Computed values

[rev-vdW-DF2] surface-bound Mo(CO)3 on (001)-oriented, Mo/N-terminated beta-phase Mo2N (remark: some starts fell apart, so it may be short-lived): shortest Mo–N bond length between adsorbate and surface = 2.32 Å, minimum Mo(ads)-Mo(surf) bond distance = 2.39 Å, shortest C–Mo bond length between adsorbate and surface = 2.15 Å, shortest O–Mo bond length between adsorbate and surface = 2.20 Å, length of the Mo–O bond in the adsorbed state = 2.29 Å, longest intra-adsorbate C-O bond length = 1.34 Å